Calculated properties

HSE06 hybrid DFT gives a (010)-oriented MgCd2SSe2 surface [Immm] (slab thickness = 11.0 Å) an electron affinity χ of 4.2 eV.
r2SCAN+rVV10 gives a substitutional Co impurity at the Cu site (next to 8 Al and 2 Ru) in RuIrCu2Al8 [P422] (on 1 of 8 sublattice sites) a DOS near EF (about ±0.4 eV) of 0.410 states/eV per atom.
r2SCAN+D3(BJ) gives MgYPd2 [P4/mmm] a V/N of 18 Å3/atom.
PET-OMat-S (machine-learned potential) gives WRu4 [I4/m] a B0 of 286 GPa.